{"compound": "rubidium palladium antimonide (Rb2Pd3Sb)", "space_group": "R-3m", "method": "r2SCAN", "density [g/cm³]": 7.34, "energy above competing phases [meV/atom]": 69, "cohesive energy [eV/atom]": 2.99, "states at Fermi level [per eV per atom]": 0.27}
{"compound": "calcium cobalt silicide (CaCoSi)", "space_group": "P4/nmm", "method": "r2SCAN+rVV10", "net moment [μB/atom]": 0.0}